Computed values

According to r²SCAN, monoclinic Fe2AgSbTe4 (C2, #5) has a net magnetization of 0.95 μB per atom.
At the r²SCAN level, hexagonal Co3Mo (P-6m2, #187) shows a net magnetization of 1.23 μB per atom.
According to r²SCAN, cubic PbCo2Mn (Fm-3m, #225) (-0.75% strain applied along the [001] axis) has a net magnetization of 1.39 μB per atom.
At the r²SCAN+SOC level, HoKSe2 (R-3m) (on the lattice of HoTlSe2) shows a net magnetization of 0.99 μB per atom.
According to r²SCAN, hexagonal Co3Si (P6_3/mmc, #194) has a net magnetization of 0.98 μB per atom.
According to PBEsol, Co5Ni2Si2Ge2 (P3m1) has a net magnetization of 0.03 μB per atom.
At the r²SCAN+D3(BJ) level, orthorhombic vanadyl difluoride (Imm2, #44) (AFM ↑↑↓↓) shows a net magnetization of 0.00 μB per atom.
At the PBEsol level, tetragonal CoNi4Pt5 (P4/mmm, #123) (strained +1.8% in shear between [110] and [001]) shows a net magnetization of 0.59 μB per atom.
At the LDA level, cubic CoIrScGe (F-43m, #216) (under 15 GPa pressure) (remark: doubtful: a reported test of magnetic order or of stability may not show what is said of it) shows a net magnetization of 0.23 μB per atom.
At the r²SCAN level, rhombohedral HgCrO2 (R-3m, #166) (parallel spin alignment) shows a net magnetization of 0.60 μB per atom.
At the PBEsol level, tetragonal Fe3V (I4/mmm, #139) (remark: doubtful) shows a net magnetization of 1.34 μB per atom.
According to rev-vdW-DF2, orthorhombic Al6CoNi3Pt2 (Amm2, #38) has a net magnetization of 0.04 μB per atom.